{"compound": "KPaAs2", "space_group": "R-3m, rhombohedral", "system": "at 300 K", "method": "r2SCAN+rVV10", "lattice heat conductivity [W/(m·K)]": 6.2, "lattice thermal conductivity without isotope scattering [W/(m·K)]": 6.2, "lattice contribution to the thermal conductivity with 100 nm grains [W/(m·K)]": 4.2, "lattice thermal diffusivity [mm²/s]": 4.5, "isochoric volumetric heat capacity [MJ/(m³ K)]": 1.36, "anharmonic phonon linewidth as a percentage of phonon frequency (weighted by heat capacity)": 0.90}
{"compound": "hafnium(IV) chloride", "space_group": "P2/c, monoclinic", "system": "at 300 K", "method": "r2SCAN+rVV10", "lattice contribution to the thermal conductivity parallel to a [W/(m·K)]": 0.53, "LTC along the b-axis [W/(m·K)]": 0.52, "κ_ph ∥ c [W/(m·K)]": 1.1}
{"compound": "ZrP2Se6", "space_group": "R3", "system": "at 300 K", "method": "r2SCAN+rVV10", "lattice heat conductivity [W/(m·K)]": 2.1, "lattice thermal conductivity without isotope scattering [W/(m·K)]": 2.1, "lattice contribution to the thermal conductivity with 100 nm grains [W/(m·K)]": 1.4, "lattice thermal diffusivity [mm²/s]": 1.5, "isochoric volumetric heat capacity [MJ/(m³ K)]": 1.38, "anharmonic phonon linewidth as a percentage of phonon frequency (weighted by heat capacity)": 1.4}
{"compound": "TbCoO3", "space_group": "Pnma", "system": "at 300 K", "method": "r2SCAN+U", "lattice contribution to the thermal conductivity parallel to a [W/(m·K)]": 9.5, "LTC along the b-axis [W/(m·K)]": 10, "κ_ph ∥ c [W/(m·K)]": 10}
{"compound": "CsBiO2", "space_group": "C2/c, monoclinic", "system": "at 300 K", "method": "DFT-r2SCAN", "lattice contribution to the thermal conductivity parallel to a [W/(m·K)]": 1.3, "LTC along the b-axis [W/(m·K)]": 0.58, "κ_ph ∥ c [W/(m·K)]": 2.3}
{"compound": "Sr3Ga4O9", "space_group": "P-1, triclinic", "system": "at 300 K", "method": "DFT-r2SCAN", "lattice contribution to the thermal conductivity parallel to a [W/(m·K)]": 1.9, "LTC along the b-axis [W/(m·K)]": 2.4, "κ_ph ∥ c [W/(m·K)]": 2.3}
{"compound": "ScAlN2", "space_group": "Pmc2_1, orthorhombic", "system": "at 300 K", "method": "DFT-r2SCAN", "lattice heat conductivity [W/(m·K)]": 55, "lattice thermal conductivity without isotope scattering [W/(m·K)]": 55, "lattice contribution to the thermal conductivity with 100 nm grains [W/(m·K)]": 29, "lattice thermal diffusivity [mm²/s]": 24, "isochoric volumetric heat capacity [MJ/(m³ K)]": 2.32, "anharmonic phonon linewidth as a percentage of phonon frequency (weighted by heat capacity)": 0.52}
{"compound": "CaZnNiF6", "space_group": "P4_2nm, tetragonal", "system": "at 300 K", "method": "r2SCAN+U", "lattice heat conductivity [W/(m·K)]": 4.1, "lattice thermal conductivity without isotope scattering [W/(m·K)]": 4.1, "lattice contribution to the thermal conductivity with 100 nm grains [W/(m·K)]": 3.4, "lattice thermal diffusivity [mm²/s]": 1.4, "isochoric volumetric heat capacity [MJ/(m³ K)]": 2.81, "anharmonic phonon linewidth as a percentage of phonon frequency (weighted by heat capacity)": 3.5}
{"compound": "RuAsP", "space_group": "Pmn2_1, orthorhombic", "system": "at 600 K", "method": "DFT-r2SCAN", "lattice heat conductivity [W/(m·K)]": 15, "lattice thermal conductivity without isotope scattering [W/(m·K)]": 16, "lattice contribution to the thermal conductivity with 100 nm grains [W/(m·K)]": 10, "lattice thermal diffusivity [mm²/s]": 6.1, "isochoric volumetric heat capacity [MJ/(m³ K)]": 2.55, "anharmonic phonon linewidth as a percentage of phonon frequency (weighted by heat capacity)": 0.83}
{"compound": "GdBi2O4Cl", "space_group": "P4/mmm, tetragonal", "system": "at 600 K", "method": "DFT-r2SCAN", "lattice heat conductivity [W/(m·K)]": 3.0, "lattice thermal conductivity without isotope scattering [W/(m·K)]": 3.0, "lattice contribution to the thermal conductivity with 100 nm grains [W/(m·K)]": 2.6, "lattice thermal diffusivity [mm²/s]": 1.3, "isochoric volumetric heat capacity [MJ/(m³ K)]": 2.33, "anharmonic phonon linewidth as a percentage of phonon frequency (weighted by heat capacity)": 6.9}
{"compound": "digallium pentatelluride", "space_group": "I4/m, tetragonal", "system": "at 300 K", "method": "r2SCAN+rVV10", "lattice heat conductivity [W/(m·K)]": 3.1, "lattice thermal conductivity without isotope scattering [W/(m·K)]": 3.2, "lattice contribution to the thermal conductivity with 100 nm grains [W/(m·K)]": 1.9, "lattice thermal diffusivity [mm²/s]": 2.4, "isochoric volumetric heat capacity [MJ/(m³ K)]": 1.28, "anharmonic phonon linewidth as a percentage of phonon frequency (weighted by heat capacity)": 1.2}
{"compound": "YOF", "space_group": "Pnma", "system": "at 600 K", "method": "DFT-r2SCAN", "lattice heat conductivity [W/(m·K)]": 4.1, "lattice thermal conductivity without isotope scattering [W/(m·K)]": 4.1, "lattice contribution to the thermal conductivity with 100 nm grains [W/(m·K)]": 3.5, "lattice thermal diffusivity [mm²/s]": 1.4, "isochoric volumetric heat capacity [MJ/(m³ K)]": 2.87, "anharmonic phonon linewidth as a percentage of phonon frequency (weighted by heat capacity)": 4.8}
{"compound": "ZnCoP2O7", "space_group": "P2_1/c, monoclinic", "system": "at 300 K", "method": "r2SCAN+U", "lattice contribution to the thermal conductivity parallel to a [W/(m·K)]": 3.5, "LTC along the b-axis [W/(m·K)]": 2.8, "κ_ph ∥ c [W/(m·K)]": 3.5}
{"compound": "AsS2", "space_group": "C2", "system": "at 300 K", "method": "r2SCAN+rVV10", "lattice contribution to the thermal conductivity parallel to a [W/(m·K)]": 2.2, "LTC along the b-axis [W/(m·K)]": 1.4, "κ_ph ∥ c [W/(m·K)]": 0.92}
{"compound": "VSbSe3", "space_group": "Pnma, orthorhombic", "system": "at 300 K", "method": "r2SCAN+rVV10", "lattice contribution to the thermal conductivity parallel to a [W/(m·K)]": 1.5, "LTC along the b-axis [W/(m·K)]": 5.7, "κ_ph ∥ c [W/(m·K)]": 0.88}
{"compound": "V4S9Br4", "space_group": "P4/nmm, tetragonal", "system": "at 300 K", "method": "r2SCAN+rVV10", "lattice contribution to the thermal conductivity parallel to a [W/(m·K)]": 2.2, "LTC along the b-axis [W/(m·K)]": 2.2, "κ_ph ∥ c [W/(m·K)]": 0.61}
{"compound": "Al3BC3", "space_group": "P6_3cm, hexagonal", "system": "at 300 K", "method": "DFT-r2SCAN", "lattice contribution to the thermal conductivity parallel to a [W/(m·K)]": 63, "LTC along the b-axis [W/(m·K)]": 63, "κ_ph ∥ c [W/(m·K)]": 15}
{"compound": "SbTeSe", "space_group": "C2/m, monoclinic", "system": "at 300 K", "method": "r2SCAN+rVV10", "lattice heat conductivity [W/(m·K)]": 1.2, "lattice thermal conductivity without isotope scattering [W/(m·K)]": 1.2, "lattice contribution to the thermal conductivity with 100 nm grains [W/(m·K)]": 0.93, "lattice thermal diffusivity [mm²/s]": 0.90, "isochoric volumetric heat capacity [MJ/(m³ K)]": 1.32, "anharmonic phonon linewidth as a percentage of phonon frequency (weighted by heat capacity)": 7.4}
{"compound": "KEuPdO3", "space_group": "C2/m, monoclinic", "system": "at 300 K", "method": "DFT-r2SCAN", "lattice heat conductivity [W/(m·K)]": 3.4, "lattice thermal conductivity without isotope scattering [W/(m·K)]": 3.4, "lattice contribution to the thermal conductivity with 100 nm grains [W/(m·K)]": 2.4, "lattice thermal diffusivity [mm²/s]": 1.4, "isochoric volumetric heat capacity [MJ/(m³ K)]": 2.34, "anharmonic phonon linewidth as a percentage of phonon frequency (weighted by heat capacity)": 5.6}
{"compound": "Cu2Ga2Te3Se", "space_group": "C2, monoclinic", "system": "at 300 K", "method": "r2SCAN+rVV10", "lattice heat conductivity [W/(m·K)]": 10, "lattice thermal conductivity without isotope scattering [W/(m·K)]": 10, "lattice contribution to the thermal conductivity with 100 nm grains [W/(m·K)]": 4.4, "lattice thermal diffusivity [mm²/s]": 6.4, "isochoric volumetric heat capacity [MJ/(m³ K)]": 1.56, "anharmonic phonon linewidth as a percentage of phonon frequency (weighted by heat capacity)": 1.3}
{"compound": "NiCr2GeO6", "space_group": "R3", "system": "at 600 K", "method": "r2SCAN+U", "lattice contribution to the thermal conductivity parallel to a [W/(m·K)]": 10, "LTC along the b-axis [W/(m·K)]": 10, "κ_ph ∥ c [W/(m·K)]": 10}
{"compound": "Co2FeF6", "space_group": "P4_2/mnm, tetragonal", "system": "at 300 K", "method": "r2SCAN+U", "lattice contribution to the thermal conductivity parallel to a [W/(m·K)]": 7.3, "LTC along the b-axis [W/(m·K)]": 7.3, "κ_ph ∥ c [W/(m·K)]": 10}
{"compound": "CdGa4Sb4S", "space_group": "R3m", "system": "at 600 K", "method": "r2SCAN+rVV10", "lattice contribution to the thermal conductivity parallel to a [W/(m·K)]": 6.0, "LTC along the b-axis [W/(m·K)]": 6.0, "κ_ph ∥ c [W/(m·K)]": 4.0}
{"compound": "potassium hafnium fluoride", "space_group": "C2/c, monoclinic", "system": "at 300 K", "method": "DFT-r2SCAN", "lattice contribution to the thermal conductivity parallel to a [W/(m·K)]": 1.3, "LTC along the b-axis [W/(m·K)]": 0.85, "κ_ph ∥ c [W/(m·K)]": 1.4}